Ga8Bi4As3Sb in P3m1 | r2SCAN meta-GGA | E_form -0.13 eV atom⁻¹
MgZnSn2As4 in Aem2 | HSE06 hybrid DFT (remark: doubtful: it includes the strain energy of another functional's geometry) | configurational energy (I-4 ordering taken as zero) 26.77 meV atom⁻¹
AgGaSe2 in Ibam | HSE06 hybrid DFT (remark: doubtful: it relaxed to a cell whose proportions differ from the given one's by over 8%) | computed lowest direct bandgap 2.432 eV | hole conductivity effective mass (directional harmonic mean) 1.242 m0; vs experiment: AgGaSe2 (I-42d): band gap 1.83 eV
ZrW2Se8 in P-3m1 | PET-OMat-S+D3(BJ) (machine-learned potential) | E_form -0.21 eV atom⁻¹
RuFe3Zn4 in P4/mmm, on the lattice of RuFe3Al4 | DFT-LDA | electronic density of states near the Fermi level (within about 0.2 eV) 0.955 states/eV per atom | degree of spin polarisation around EF -53.49 % | largest atomic spin magnetic moment 2.012 μB
W7Co6 in R-3m, (10-10) plane strained biaxially by +2.4% | r2SCAN meta-GGA | electronic density of states near the Fermi level (within about 0.4 eV) 0.851 states/eV per atom | E_strained − E_unstrained 22.82 meV atom⁻¹ | mean in-plane normal stress in the tension-positive convention 11.82 GPa
ZnSiO3 in Cmcm | GGA-PBEsol | hole conductivity effective mass (directional harmonic mean) 1.150 m0 | median optical transition energy 11.01 eV
La4GePTe2 in Imma, Imma order with 46% unlike pairs | GGA-PBEsol | E_form -1.47 eV atom⁻¹
CoAgInBi in Pmn2_1, -1.5% uniaxial strain parallel to [100] | r2SCAN meta-GGA | d_max from In to its first coordination shell 2.825 angstrom | average Poisson strain 0.649 %
CrPt4AuP in P4/mmm, on the lattice of CrPt4CoP | GGA-PBEsol | electronic density of states near the Fermi level (within about 0.2 eV) 0.688 states/eV per atom | degree of spin polarisation around EF 65.99 % | arithmetic mean of the Voigt and Reuss shear moduli 87.51 GPa | Hill Young's modulus EH 240.9 GPa | C11 405.5 GPa | C12 310.6 GPa
In2GaAlN4 in Amm2, -1% uniaxial strain parallel to [100] | r2SCAN meta-GGA | median optical transition energy 6.699 eV | E_strained − E_unstrained 0.964 meV atom⁻¹ | uniaxial stress (tension positive) -2.306 GPa
InGa3Al4Se8 in P3m1 | MACE-MPA-0+D3(BJ) (machine-learned potential) (remark: without LO-TO splitting) | highest optical phonon frequency at Γ 395 1/cm
SrCuCrS3 in P2_1/m, up-down-up-down spin configuration | DFT-LDA | magnetization M 0.00 μ_B/atom
MgCd3S3Se in Pmmm, +0.75% biaxial strain in the (100) plane | optB88-vdW | electronic density of states near the Fermi level (within about 0.2 eV) 0.093 states/eV per atom | E_strained − E_unstrained 0.947 meV atom⁻¹ | mean in-plane normal stress in the tension-positive convention 0.917 GPa
MnFe2Co4Pd2 in P3m1 | PBEsol+DMFT | largest persistent d-electron local moment in the paramagnet 2.141 μB | max. instantaneous d moment 2.685 μB
Ba2Mn2Rh2As3P in C2, under 1.5 GPa | GGA-PBEsol | electronic density of states near the Fermi level (within about 0.2 eV) 0.561 states/eV per atom
Ti5Mo4 in P-3m1, +2.4% biaxial strain in the (10-10) plane, other dimensions held | HSE06 hybrid DFT | computed electronic band gap 0.00 eV
Cd6S2Se3Te in Cm, (001) plane strained biaxially by +0.8% | HSE06 hybrid DFT | computed lowest direct bandgap 1.260 eV | E_strained − E_unstrained 0.710 meV atom⁻¹ | mean in-plane normal stress in the tension-positive convention 0.499 GPa
Hf2NbFe4Ge4 in Immm, ferromagnetic | BEEF-vdW | magnetization M 0.57 μ_B/atom
Cr2PtCu in P4/mmm | HSE12 | magnetization M 0.00 μ_B/atom
Ba2CuF6 in I4/mmm | HSE06 hybrid DFT (remark: doubtful: it includes the strain energy of another functional's geometry) | E_form -3.32 eV atom⁻¹
Ru2PtMn in Pmmm | HSE06 hybrid DFT (remark: doubtful: it includes the strain energy of another functional's geometry) | E_form 0.08 eV atom⁻¹
Na2InBS4 in I-4 | optPBE-vdW | hole conductivity effective mass (directional harmonic mean) 0.619 m0
CoMn2TiO6 in R3 | PET-OMat-S (machine-learned potential) | C44 54.57 GPa | Voigt-Reuss-Hill Poisson ratio ν_VRH 0.316 | polycrystalline longitudinal sound velocity 7.051 km/s | polycrystalline transverse sound velocity 3.659 km/s | ΘD (elastic) 553.7 K